Calculations on Y at Hf's lattice site in an m-HfO2(001) stack between Ti3AlC(001) electrodes (at interface 1, 2.9 Å from the electrode's outer plane, bonded to 6 O, 7.5×10¹³ per cm²) with HSE (remark: one site in one model; run without spin) yield an electrons donated by the defect to the electrode (Bader) of -0.13 and a Bader charge on Y of 2.20 e.

Calculations on N on the As site in zinc-blende AlAs (F-43m, no. 216) with DD-RSH-CAM yield an only thermodynamically stable charge state of 0.00 e.

Calculations on monoclinic (P21/c) HfO2 with Al on 12.5% of the cation sites and compensating vacancies on 3.12% of the O sites, with the dopants clustered on neighbouring sites (stress-free, Hf28Al4O62 cell) with r2SCAN+rVV10 (remark: not checked against measurements) yield an energy relative to the polar orthorhombic Pca2_1 phase of -32.4 meV per formula unit.

With transition-state theory on r2SCAN+rVV10, we obtain for the reaction WCl4* + H2 → WHCl3* + HCl on N-bound WCl4 fragment from the reaction of WCl5 with surface N-H (byproduct HCl) on amorphous Si3N4 having 4.3 NH2 and 4.3 NH per nm² (supercell area 1.16 nm², p_gas = 10 Pa) (remark: not checked against measurements; its edge-sharing tetrahedra may be unusually reactive; one patch of a glass that a learned potential made; the slab has a lower form) a base-10 logarithm of the per-site net rate in s⁻¹ at 150 °C, assuming no competing reactions of -11.7, a base-10 logarithm of the per-site net rate in s⁻¹ at 250 °C, assuming no competing reactions of -9.0, a base-10 logarithm of the per-site net rate in s⁻¹ at 350 °C, assuming no competing reactions of -7.2 and a base-10 logarithm of the per-site net rate in s⁻¹ at 450 °C, assuming no competing reactions of -5.8.

Calculations on HBr adsorbed on Ru(0001), with a quarter layer of O in hcp hollows (2×2) (coverage 0.99 per nm², intact) with r2SCAN+rVV10 (remark: not checked against measurements; at best metastable, as a reacted form is lower in r2SCAN+rVV10) yield an adsorption energy (negative if bound) of -0.84 eV.

With r2SCAN+rVV10//rev-vdW-DF2, we obtain for the reaction Ir(EtCp)(cod)* → Ir(cyclo[C(CHCH3)CHCHCHCH])(cod)* + H* on Ir(211) (cod: 1,5-cyclooctadiene) (remark: the same calculation in rev-vdW-DF2 missed its lab check) an activation barrier relative to the adsorbed reactant of 0.70 eV and a transition-state energy relative to the gas-phase reactant of -4.44 eV.

Calculations on substitutional vanadium in fcc Al with GGA-PBEsol yield an on-site magnetic moment of the solute of 0.0 μB and a ΔM_tot (defective minus pristine cell) of 0.0 μB.

Calculations on the band of the Si-P stretch of PH2 bonded to Si (mixed with the motion of the slab's own bonds; one mode per cell) at the reacting site after the step PH3(g) → PH2* + H* (at two bonded surface atoms (bare Si and bare Si)) on (110)-oriented silicon with hydrogen surface termination outside the reaction site (computational cell 1.3 nm² in area) with r2SCAN+rVV10 (remark: the product may have lower forms) yield a mean internuclear distance r of the bonds taking part in the stretch of 2.277 angstrom, an axial component of the bond's Cartesian interatomic force constant of 8.9 eV/Å² and a contribution of the assigned motion to the band of 61 %.

With RPBE//rev-vdW-DF2, we obtain for SiFI(ads) → SiF(ads) + I(ads) on Si-terminated IrSi(011) (axes b < a < c) (remark: not checked against measurements) a ΔrE for separately adsorbed species of -0.07 eV.

With HSE06 on r2SCAN+rVV10 geometries, we obtain for vacancy-compensated B-doped Hf0.5Zr0.5O2 (monoclinic, P21/c) with 6.25% B on cation sites and 1.56% vacancies on O sites (unstressed, disorder represented by a single Hf15Zr15B2O63 quasirandom cell) (remark: not checked against measurements) a calculated Eg (counting any defect levels) of 5.40 eV.

With r²SCAN, we obtain for Cl trapped at a vacancy in Pt (Fm-3m) (Cl next to 9 Pt) (remark: run without spin, though r2SCAN would give the crystal moments) an energy quantum of the softest of the three localised chlorine vibrations with the host held fixed of 23 meV, an intermediate ħω of the three localized Cl modes in a rigid host lattice of 23 meV and a highest Cl vibrational frequency ħω in the rigid-lattice approximation of 27 meV.

With optB88-vdW//r2SCAN+rVV10, we obtain for the reaction [C4H10O3P]H* + HfCp(NMe2)3 → [C4H10O3P]Hf(C5H5)(NMe2)2* + HNMe2 (HfCp(NMe2)3 = (cyclopentadienyl)tris(dimethylamido)hafnium) at a full inhibitor layer of butylphosphonic acid (bound by BuPO3H2 → PC4H10O3* + ½ H2; 5.4 per nm²) on W(110) (clean surface) (1.48 nm² of surface per supercell) (remark: not checked against measurements; from a constrained structure, not a true saddle) a transition-state level, with the zero of energy at the separated reactants of 5.45 eV and an activation barrier from the adsorbed state of 6.36 eV.

With r2SCAN on r2SCAN+rVV10 geometries, we obtain for a surface Al atom (bonded to 3 N, and to Cl of the adsorbate; 2.0 Å below the adsorbate-free surface's top heavy atom) beside reacted SiCl4 (split into Cl3H2NSi (with NH2 from the slab, with no bond to the surface) and Cl (on Al)) on AlN(0001) slab with a mixed top termination of 75% Al–NH2 and 25% Al–NH3 (1.00 nm⁻² coverage) (remark: the slab has an unscreened polarization field; other products may be lower) a ground-state QTAIM charge of Al of 2.39 e and a final-state Bader charge of Al, including the core-hole charge of 2.65 e.

Calculations on H3O⁺-assisted hydrolysis of ZrF3–OZr(OH)3 (a cluster mimicking ZrO2) at the Zr–O bond in water (1 M etchant, +3 explicit H2O, hydrolytic cleavage) with LC-ωPBE-D3(BJ)/SMD//B3LYP-D4 (remark: this method missed its lab check; includes the metal's uptake of water; the metal may hold too few waters; forms with a further bridge, which can be much lower, were left out) yield a Gibbs free energy of association of the separated reactants into the reactant complex at 25 °C of -112.5 kJ/mol, a ΔG‡ (Zr–O cleavage, 25 °C, vs. separated reactants) of -60.7 kJ/mol and a Gibbs free energy of the product complex relative to the separated reactants at 25 °C of -83.3 kJ/mol.

Calculations on the hop of a host Al atom into an adjacent Al vacancy in Al-Mo compound Al5Mo (R-3c, no. 167) (12c-to-18e jump on the Al sublattice, length 2.76 Å, vector [0.32, 0.33, -0.09] in units of the cell vectors) with PBEsol + a wind-force scattering model (remark: the same calculation in r2SCAN missed its lab check; the calculated sign isn't robust; its sign is often wrong in transition metals) yield a wind effective charge–resistivity product K for current along the hop direction (negative if the atom is pushed with the electrons) of -3 μΩ·cm.

Calculations on a C atom (bonded to 3 H and C; C-C 1.51 Å) of intact adsorbed acetylacetone (enol) on bare Rh(111) slab (1.01 nm⁻² coverage) with r2SCAN on r2SCAN+rVV10 geometries yield a ground-state QTAIM charge of C of -0.01 e, a final-state Bader charge of C, including the core-hole charge of -1.12 e and a ΔN_Bader of the adsorbate (core-hole state minus ground state, overestimates charge transfer) of 0.60.

Calculations on an isolated slab with 8 metal-atom layers built from bulk ferroelectric Pca21 HfO2 in the (011) orientation (polar axis c, in-plane lattice relaxed, with areas as cut, with 1 × (OH⁻ added on the positive face and H⁺ added on the negative face) per 37 Å² cell) with r2SCAN+rVV10 (remark: not checked against measurements) yield a relative change in interlayer spacing from the bulk value for cation layers 7 and 8 (layer 1 at the positive face of the polarisation) of -8.8 %.

Calculations on SnO2 (P42/mnm) with a substitutional lead concentration of 1.7×10²¹ cm⁻³ (6.25% of the tin positions) (periodic dopants in the neutral charge state, lattice vectors of the r2SCAN-relaxed undoped host, spin-orbit effects omitted) with LAK on r2SCAN geometries (remark: not checked against measurements) yield a valence-band shift ΔEv relative to the undoped crystal, aligned at the host cores of -0.020 eV, a spectral weight retained by the valence band edge of 99 %, a VBM weight on Pb of 0.0 %, a CBM shift upon doping, with host-core alignment of -0.212 eV, an unfolded spectral weight of the conduction band minimum of 94 % and a Pb character at the bottom of the conduction band of 11 %.

With GGA-PBEsol, we obtain for the band of the twist of CH2 bonded to C and N (3 modes per cell) at the reacting site after the step Ge-H* + Hf(NEtMe)4 → Ge-Hf(NEtMe)3* + HNEtMe on Ge(100)-(2×1), with one H on each dimer atom (1.3 nm² cell) (remark: the product may have lower forms) an intensity-weighted band centre (harmonic) of 1257 cm⁻¹.

With ωB97M-V/C-PCM//B3LYP-D4 with no outer waters and a literature proton hydration energy, we obtain for the aqueous equilibrium [VO(O2)(H2O)4]⁺ ⇌ [VO(O2)(OH)(H2O)3] + H⁺ (ligand, in any protonation state: peroxide) (remark: the same calculation in ωB97M-V/SMD missed its lab check) a pK_a at 25 °C of -2.4.

With r²SCAN, we obtain for S on the O site next to Zr on the Si site in quartz (SiO2) (P3221, no. 154) (charge 0, atom: S with 1 Si at 2.05 Å and 1 Zr at 2.40 Å, part of the defect) a S Bader charge q (ground state) of -1.24 e.

Calculations on single hydrogen atom at an oxygen vacancy site in a-InGaZnO4 (q = 0, H–Ga = 1.56 Å, nearest O at 2.82 Å from H) with r²SCAN (remark: a learned potential made the glass) yield a Bader charge of H of -0.40 e.

Calculations on ZrCo6Ge6 (P6/mmm) (r2SCAN structure) with r²SCAN yield a resistivity–mean free path product for transport along a, constant-λ approximation of 31.5 ×10⁻¹⁶ Ω m², a ρλ along the c axis at constant λ of 7.59 ×10⁻¹⁶ Ω m² and a resistivity × mean free path (constant MFP, based on direction-averaged conductivity) of 15.4 ×10⁻¹⁶ Ω m².

With RPBE, we obtain for Ti on the Al site in Al-Zr compound Al3Zr (I4/mmm, no. 139) (Wyckoff position 4c (Al), D0_23 phase) (remark: it's magnetic in only some functionals) a Ti defect site moment along the supercell's total magnetic moment of 0.00 μB.

With HISS, we obtain for a Si dangling bond (backed by three Si, a model of the Pb1 centre) near the interface of Si4O5N2 on Si(001) (1.0 Å into the Si from interface 2, total charge 0, reaction: Si• + H2 → Si-H + H) (remark: one path at one site in one model; the released atom ends up bonded, not free; the same calculation in HSE06 missed its lab check) a ΔE‡ (forward) of 1.09 eV, a back-reaction barrier, Eb,rev of 0.60 eV and a ΔE = E_final − E_initial of 0.49 eV.

With r2SCAN + spin-orbit coupling, we obtain for the K-Sn compound KSn2 (P63/mmc, no. 194) (DFT-r2SCAN optimised crystal structure) a ballistic conductance per unit area across the (0001) plane of 0.360 ×10¹⁵ S/m², a ballistic conductance per unit area across the (10-10) plane of 0.418 ×10¹⁵ S/m², a ballistic conductance per unit area across the (11-20) plane of 0.436 ×10¹⁵ S/m² and a ballistic conductance per unit area across the (10-11) plane of 0.438 ×10¹⁵ S/m².

Calculations on the reaction Mo(C6H6)2 → Mo(C6H6)* + C6H6 on Cu2O(100) with a bridging OH density of 5.6 nm⁻², as a model of the native oxide on Cu (1.43 nm² of surface per supercell) with rev-vdW-DF2//r2SCAN+rVV10 (remark: not checked against measurements; a structure isn't fully relaxed) yield a net reaction energy with reactants and products at infinite separation of 0.34 eV and an overall reaction energy, separated reactants to separated products (annealed surface) of 0.09 eV.

With HSE06+D3(BJ)//r2SCAN+rVV10, we obtain for an adsorbed Mo2 cluster on the basal plane of monolayer 1T-SnS2 (lowest total energy among the structures sampled, no cluster-surface reaction) (remark: the same calculation in r2SCAN+rVV10 missed its lab check; rests on an intact structure that is metastable against reacting with the surface; the flat form isn't level) a binding energy per atom relative to isolated adatoms (positive = bound) of -0.59 eV, an E_detach (one atom to an isolated adatom) of -1.17 eV and a binding energy per atom relative to free atoms (positive = bound) of 3.25 eV.

Calculations on a single gas-phase pair of neutral Be and In atoms (lowest electronic state found, classical scattering, repulsive part of the potential, In projectile on a stationary Be target, lab-frame energy) with scalar-relativistic r2SCAN (remark: not checked against measurements) yield a nuclear stopping cross-section εn at an incident energy of 1374 eV of 448 eV Å², a nuclear stopping cross-section εn at an incident energy of 4122 eV of 740 eV Å², a nuclear stopping cross-section εn at an incident energy of 13740 eV of 1070 eV Å² and a nuclear stopping cross-section εn at an incident energy of 41221 eV of 1340 eV Å².

With scalar-relativistic LDA, we obtain for an isolated pair of neutral Ti and As atoms (lowest electronic state found, spin-unrestricted) (remark: unlike r2SCAN's) a net number of unpaired electrons at 1.6 Å of 1.

With HSE06-D3(BJ)//r2SCAN+rVV10, we obtain for the reaction O-H* + Ru(tmm)(CO)3 → O-Ru(CO)3(tmm·H)* (Ru(tmm)(CO)3 = tricarbonyl(trimethylenemethane)ruthenium) at a full inhibitor layer of (dimethylamino)trimethylsilane (bound by SiMe3(NMe2) + H* → SiC3H9* + C2H7N; 3.0 per nm²) on hydroxylated m-ZrO2(-111) with 4.5 × 10¹⁴ bridging OH/cm² (1.33 nm² of surface per supercell) (remark: not checked against measurements; from a constrained structure, not a true saddle) a transition-state level, with the zero of energy at the separated reactants of 3.81 eV, an activation barrier from the adsorbed state of 4.31 eV and a shift of the transition-state energy by the inhibitor, inhibited less uninhibited surface, each at its best site of 3.62 eV.

Calculations on an MFM capacitor at 0 V (ferroelectric: Pca21 Hf0.5Zr0.5O2 (111), both electrodes: Pt (111)) (6 cation planes thick, ordered alloy, fcc Pt strained to fit the film, abrupt single-domain model, polarization counted from cubic fluorite, polarized from bottom to top, with one O vacancy in the outermost layer at the top interface, one per 45 Å², neutral cell) with r2SCAN+rVV10 (remark: not checked against measurements; an electrode reconstructed) yield a vacancy–Zr NN distance in the optimized structure of 1.99 angstrom, a vacancy–Pt NN distance in the optimized structure of 1.62 angstrom, a vacancy–O NN distance in the optimized structure of 2.20 angstrom and a vacancy–Hf NN distance in the optimized structure of 2.18 angstrom.